First-principles data

Formula, Case, Theory, Remark, "E(+1/0) − E_V, with E_V of GaAs [eV]", "E(0/-1) − E_V, with E_V of GaAs [eV]"
HfO2/GaAs(110) interface with a nearby arsenic vacancy, "interface 1 (HfO2 on the upper (110) face of GaAs), 5.0 Å into GaAs, bonded to 4 Ga", r2SCAN, one site in one model; a metastable level in HSE06; the same calculation in HSE06 missed its lab check, 0.53, 0.53